DFT results

[transition-state theory on r2SCAN+rVV10 (no better than guessing on published processes)] bare Cu(111) versus amorphous Ta2O5 with 4.7 OH per nm², initial uptake of tetrakis(tert-butoxo)hafnium with no inhibitor, precursor at 10 Pa (remark: this method missed its lab check on sticking probabilities; first steps on ideal surfaces, not a film's selectivity; one patch of a glass that a learned potential made; the limits are for a further step that takes 1 s or no time; the slab has a lower form; this approach missed its lab check on selectivity; uptake on Ta2O5 may be too high): lower limit of log10 of the uptake-rate ratio Cu(111)/Ta2O5 at 350 °C = -3.9, upper estimate of log10 of the uptake rate on Cu(111) relative to Ta2O5 at 350 °C = -0.2